{"compound": "HNEt2 adsorbed on amorphous HfO2 with 6.7 OH per nm²", "system": "molecular adsorption, coverage 0.84 nm⁻²", "method": "r²SCAN+rVV10", "remark": "one small patch, and a learned potential made the glass", "shortest bond from adsorbate N to surface Hf [Å]": 2.47, "largest change in C-N bond length on adsorption [Å]": 0.026, "largest change in C-H bond length on adsorption [Å]": -0.010}